DFT results

According to r²SCAN+rVV10, WReSSe₃ (space group #156) (at 4 GPa) has a density of states N(E) averaged over approximately E_F ± 0.2 eV of 0.435 states/eV per atom, a spin polarisation near the Fermi level of 22.49 % and a maximum site-projected spin moment of 0.522 μB.